At the r²SCAN+rVV10 level, the band of the antisymmetric N-H stretch of weakly hydrogen-bonded NH2 bonded to two Hf (2 modes per cell) at the reacting site after the step N-H* + HfCl4 → N-HfCl3* + HCl on amine-functionalized monoclinic HfO₂(001) (3.8 bridging NH₂ per nm², 3.8 bridging OH per nm²) (cell area 1.1 nm²) (remark: the product may have lower forms) shows a bond length averaged over the stretching bonds of 1.016 Å, a longitudinal interatomic force constant (Cartesian IFC) of the bond of 40.2 eV/Å² and a H···Cl hydrogen-bond length of 2.47 Å.
At the r2SCAN level, C_O-H complex near the a-Al₂O₃/a-InGaZnO₄ interface (d_int = 2.8 Å (in a-InGaZnO₄, from interface #1)) (remark: one site in one model; includes a wider rearrangement of the stack; an unsure charge correction; the passivant doesn't stay bonded at the defect; its depth differs with its charge; not checked against measurements) shows an E_b(H) referenced to H interstitial 4.7 Å inside a-InGaZnO₄, bound > 0, E_F = E_V of a-InGaZnO₄ of -0.57 eV, an E_B, positive when bound, relative to interstitial H 4.7 Å deep in amorphous InGaZnO₄, E_F at the centre of the amorphous InGaZnO₄ gap of -0.57 eV and an E_bind (> 0 if bound) relative to interstitial H 4.7 Å into amorphous InGaZnO₄, E_F at CBM (a-InGaZnO₄) of -0.57 eV.
At the optB86b-vdW level, a CdI₂-type ZnCl₂ layer stacked antiparallel on PtS₂ in the AbC BaC configuration (registry given bottom first, anions in caps, strained to a shared lattice constant a) (remark: not checked against measurements) shows a stacking energy with respect to AbC AcB of 0.78 meV per unit cell, an interlayer spacing d (between the facing atomic planes) of 3.070 Å, an electrostatic potential jump from the vacuum below to the vacuum above of 130.7 mV, an ω_shear (rigid layers) of 16.4 cm^-1 and a layer-breathing mode (LBM) frequency for rigid layers of 32.8 cm^-1.
At the transition-state theory on r²SCAN+rVV10 level, a single Pd atom adsorbed at an A-type, square-microfaceted step of Re(0001) (remark: this method missed its lab check on barriers) shows a per-path rate constant for interlayer hopping down the step at 25 °C of 2000 s⁻¹, a per-path rate constant for interlayer hopping down the step at 100 °C of 130000 s⁻¹, a per-path rate constant for interlayer hopping down the step at 250 °C of 1.6e+07 s⁻¹ and a per-path rate constant for interlayer hopping down the step at 400 °C of 2.3e+08 s⁻¹.
At the PBEsol level, the band of the Si-O stretch of O bonded to Hf and Si (mixed with the Si-O stretch of OH bonded to Si; the higher in wavenumber of 2 such; one mode per cell) at the reacting site after the step O-H* + (O)2Hf(C5H5)(NMe2)* → (O)3Hf(C5H5)* + HNMe2 (earlier: HfCp(NMe2)3 binds at O-H and loses NMe2 as HNMe2, then the grafted group loses NMe2 as HNMe2 to another O-H) on amorphous SiO₂ slab bearing 4.1 OH per square nanometer of surface (cell area 1.5 nm²) (remark: such values missed their lab check in r2SCAN+rVV10; one small patch, and a learned potential made the glass; the product may have lower forms) shows a harmonic frequency ω of 1004 cm^-1.
According to HISS, an O vacancy with added NH near the interface of amorphous Al₂O₃ on β-Ga₂O₃(2̄01) (d_int = 1.1 Å (in a-Al₂O₃, from interface #1)) (remark: one site in one model; the passivant doesn't stay bonded at the defect; includes a wider rearrangement of the stack; the same calculation in HSE06 missed its lab check) has a (+6/+3) defect level above E_V of β-Ga₂O₃ of 1.19 eV and a (+3/0) defect level above E_V of β-Ga₂O₃ of 2.26 eV.
At the r²SCAN+rVV10 level, polar orthorhombic (Pca21) HfO₂ with Lu on 6.25% of the cation sites and compensating vacancies on 1.56% of the O sites ((001) film, -2% epitaxial strain, one Hf₃₀Lu₂O₆₃ SQS supercell) shows a crystallographic density of 10.723 g/cm3 and an effective polar phonon frequency of 325 cm^-1.
According to HSE06, Nb on Hf's site near the interface of monoclinic HfO2(001) on amorphous SiO2 (site 1.0 Å inside monoclinic HfO₂, counted from interface 2, coordinated to 7 O) (remark: one site in one model) has a total spin magnetization in charge state +1 of 0.00 μ_B, a nearest-neighbour distance of the Nb atom (Nb–O), q = +1 of 1.793 Å and a net atomic charge on the Nb atom from IAO population analysis, charge state +1 of 1.87 e.
According to r²SCAN with a full core hole, an O atom (neighbours Zn at 1.91 Å (which has 3 O), In at 2.10 Å (5 O), In at 2.10 Å (4 O); 2.87 Å from the defect) at an O vacancy (charge 0; the missing O was bonded to 2 In, 1 Ga and 1 Zn; nearest metals Zn at 1.8 Å, Ga at 1.9 Å, In at 2.6 Å, In at 2.6 Å and Ga at 3.3 Å) in low-density a-InGaZnO₄ model with ρ = 4.75 g·cm⁻³ (remark: such values missed their lab check; a learned potential made the glass) has an O K-edge NEXAFS onset shift referenced to the same atom without the defect of -0.11 eV and an O K-edge XAS spectral centroid relative to that of the same atom in the absence of the defect of 0.11 eV.
According to PBEsol on r²SCAN geometries, an extra Pt atom in amorphous W64B20N16 (relaxed from the largest voids, mean over sites) (remark: not checked against measurements; a learned potential made the glass) has a solution energy referenced to bulk Pt of 0.25 eV.
At the r²SCAN+rVV10 level, molybdenum on the silicon site near the a-SiO₂/1L-MoS₂ interface (site in the amorphous SiO₂ film, 6.9 Å off interface 2, CN = 4 (O)) (remark: one site in one model; the same calculation in HSE06 missed its lab check) shows a CTL (+1/0) referenced to the VBM of single-layer MoS₂ of 0.48 eV.
At the r²SCAN+rVV10 level, a freestanding (0001)-oriented α-Al₂O₃ (corundum structure, R3̄c) film 7 cation layers thick ((hkl) relative to a 4.8 Å × 4.8 Å × 13.0 Å cell, 2 × 2 in-plane supercell, adsorbate-free, 2 Ca on Al sites with 1 V_O per 78 Å² cell, dopants in the first cation layer) (remark: this method missed its lab check; includes a lasting rearrangement of the host with the dopants in the middle) shows a Ca segregation energy from the middle of the slab, negative values favourable of -1.815 eV per Ca.
According to harmonic transition-state theory on r²SCAN+rVV10//rev-vdW-DF2, the elementary step SiH₃Cl* → SiH₃* + Cl* on the Si termination of NbSi₂(101̄2) at 5.2 nm⁻² I precoverage (surface cell area 1.53 nm²) (remark: the same calculation in rev-vdW-DF2 missed its lab check on clean surfaces' barriers; the layer rearranges into a higher form than its reference, and a lower one may exist; an adsorbed state may be short-lived; the saddle has no imaginary mode on a rigid slab; the surface itself rearranges) has a base-10 logarithm of the per-site reverse rate constant in s⁻¹ at 300 °C and unit coverages of 3.3.
According to RPBE//rev-vdW-DF2, the reaction HCOOH* → CHOH* + O* on Ru(10-15) precovered with 2.2 tmm per nm² (1.35 nm² cell, tmm: trimethylenemethane) (remark: the layer rearranges into a lower form than its reference; an adsorbed state may be short-lived; the layer has a lower arrangement that the search missed; counts from the reactant's rearranged layer; the search may have missed a lower arrangement of the layer) has an E_TS − E_IS, with the adsorbed reactant as initial state of 0.72 eV.
At the r2SCAN level, the (Al_In + W_In) complex in c-In₂O₃ (charge +3, C1 symmetry, further mode above the host's phonon bands: the 2nd highest of 3, largest on an O with 1 W, 2 In, 4 O and 1 Al as neighbours) shows a harmonic frequency ω of 696 cm^-1.
At the HSE06 level, the (N_O + Ti_Hf) complex in ordered Hf₀.₅Zr₀.₅O₂ (No. 7) (polar orthorhombic phase, Hf and Zr in alternate (001) planes, charge 0, spin 1/2, on the O site with 2 Hf and 1 Zr at a mean 2.11 Å, about C1 symmetry, nucleus: Ti with 1 N at 1.94 Å and 6 O at 2.02 to 2.32 Å, part of the defect, 1.94 Å from the atom with the most spin) (remark: not checked against measurements; this charge is never the stable one) shows a ⁴⁷Ti QCC of 32.1 MHz and a η of 0.83.